Computed values

orthorhombic SiS2, -1.5% uniaxial deformation along [100] / r2SCAN+D3(BJ) / lowest optical phonon at the zone centre (negative if imaginary) 86.05 cm⁻¹
InBi [P4/nmm], under biaxial strain of +2.4% in the (001) plane, other dimensions fixed / DFT-PBEsol / lowest optical phonon at the zone centre (negative if imaginary) 35.19 cm⁻¹
InAl4P5 [R3m], at 3 GPa / PET-OMAD-S (machine-learned potential) / lowest optical phonon at the zone centre (negative if imaginary) 46.42 cm⁻¹
Li2CaI4 [C2/m] / PET-OMat-S (machine-learned potential) / lowest optical phonon at the zone centre (negative if imaginary) 29.22 cm⁻¹